{"compound": "CoC4N6", "space_group": "P42/mnm", "method": "HSE", "magnetization M [Bohr magnetons per atom]": 0.27}
{"compound": "InAgSr₃", "space_group": "Cmcm", "system": "(001) face, t_film = 11.3 Å", "method": "HSE", "remark": "doubtful: it includes the strain energy of another functional's geometry", "surface formation energy [J/m^2]": 0.47}